Simulation summary

Task: estimate the r²SCAN on HSE06 geometries result for the complex formed by an interstitial vanadium atom and a substitutional Au impurity in Si (silicon) (charge +2, spin 1, about C2v symmetry, nucleus: Si with 4 Si at 2.35 to 2.41 Å and 1 V at 2.75 Å, 2.75 Å from the atom with the most spin) (remark: the isotropic part lacks core polarization).
Answer: isotropic ²⁹Si hyperfine coupling a -2.52 MHz and axial ²⁹Si hyperfine coupling b (A∥ = a + 2b) -5.25 MHz